| formula | symmetry | system | method | remark | result | experimental value |
|---|---|---|---|---|---|---|
| Sc3In5BAl3N12 | P31m | - | DFT-LDA | - | formation energy -1.0 eV per atom | - |
| orthorhombic ZnCd<sub>3</sub>P<sub>8</sub> | C222 | - | PET-OMAD-S (machine-learned potential) | - | transverse speed of sound in a polycrystal 2.540 km/s; elastic Debye temperature 306.3 K | - |
| antifluorite K<sub>2</sub>O | Fm-3m | (110) surface plane, 11.2 Å thick | r2SCAN+D3(BJ)-ATM | - | surface energy 0.5 J/m² | - |
| trigonal PbSn<sub>2</sub>SSe<sub>2</sub> | P-3m1 | neutral copper interstitial defect, cell size N<sub>atoms</sub> = 24 | RPBE | - | calculated gap between filled and empty levels 0.000 eV | - |
| trigonal InGa<sub>3</sub>Se<sub>2</sub>S<sub>2</sub> | P3m1 | - | PBE+D3(BJ) | - | lattice constant a 3.752 Å; lattice constant c 15.79 Å | - |
| Ga2PSb | Pmn21 | (110) surface, 10.7 Å film | MS2 | doubtful: it includes the strain energy of another functional's geometry | surface energy 0.5 J/m² | - |
| rhombohedral NaBiAsBr | R3m | freestanding sheet, 1-layer | DFT (r2SCAN) | - | calculated band gap 0.5 eV | - |
| ordered MgS0.25Se0.25Te0.5 | No. 6 | phosphorus-on-selenium substitution, 1 out of 4 | PBE+D3(BJ) | doubtful | net spin moment of the cell 0.435 μB; largest spin moment on one atom 0.180 μB | - |
| chalcopyrite CuInS2 | I-42d | (110) surface, 9.7 Å film | HSE03 | - | calculated smallest direct gap 1.496 eV | bulk CuInS2 (chalcopyrite, I-42d): band gap 1.55 eV |
| rhombohedral Sb<sub>2</sub>Te<sub>3</sub> | R-3m | freestanding sheet, 1-layer | revPBE+D3(BJ) | - | electron effective mass 0.10 electron masses | - |
| In3GaP2As2 | Pm | - | PET-OMAD-S (machine-learned potential) | - | bulk modulus 61 GPa | - |
| monoclinic Cu<sub>3</sub>Al<sub>2</sub> | C2/m | - | DFT (PBEsol) | - | density of states within about 0.2 eV of the Fermi level 0.247 states/eV per atom | - |